First-principles data

Formula	Symmetry	System	experiment	Theory	Remark	Result
La3 O7 Ta1	P1̄, no. 2	O-site N (N_O) (site 6 of 7), substitution level 1/28	undoped La3 O7 Ta1 (orthorhombic weberite, Cmcm): band gap 4.6 eV	r2SCAN+D3(BJ)	doubtful	computed widest gap near the Fermi level 2.025 eV
Cs2PuO2Cl4	C2/m	(001) surface, 5.9 Å film	-	PET-OMat-S (machine-learned potential)	-	surface energy 0.04 J/m²
Ga12 Pd1 Y4	Im3̄m, no. 229	-	-	r2SCAN+D3(BJ)-ATM	doubtful	density of states within about 0.4 eV of the Fermi level 0.230 states/eV per atom
Ir1 Nb1 O9 W1	P3, no. 143	neutral interstitial Nb (Nbᵢ), 36-atom supercell, elemental reference states	-	LDA	doubtful: it includes the strain energy of another functional's geometry	defect formation energy -8.22 eV
Y2Ag2Sn	P4/mbm	(100) surface, 11.4 Å film	-	PBEsol	-	surface energy 1.20 J/m²
Ta8Co	I4/mmm	-	-	EAM (force field)	-	lowest optical phonon at the zone centre (negative if imaginary) 52.24 cm⁻¹
Cu1 Pd2 Sn1	P4/mmm, no. 123	Sn-site In (In_Sn), substitution level 1/8	-	r2SCAN+SOC	doubtful: it includes the strain energy of another functional's geometry	substitution energy -0.38 eV
Au1 Ga1 Te2	I4̄2d, no. 122	neutral O interstitial defect (Oᵢ), 32-atom supercell, elemental reference states	-	r2SCAN	-	defect formation energy -0.97 eV
Fe2CuAl3	-	(110) film, about 8 Å thick, with Mn for the outermost Cu	-	HSE12s	-	computed band gap 0.00 eV
(010) Mo2 Ta2 W1 surface	Fmm2, no. 42	film thickness 4.6 Å	-	HSE06	-	computed band gap 0.00 eV
(100) Ge1 La1 Ru2 Si1 surface	I4mm, no. 107	film thickness 6.3 Å	-	HSE12	-	work function 4.12 eV
Ag5 Bi1 Sc6	C2/m, no. 12	Sc-site Nb (Nb_Sc) (next to 6 Ag, 2 Bi and 6 Sc), substitution level 1/12	-	PBEsol	-	density of states within about 0.4 eV of the Fermi level 0.941 states/eV per atom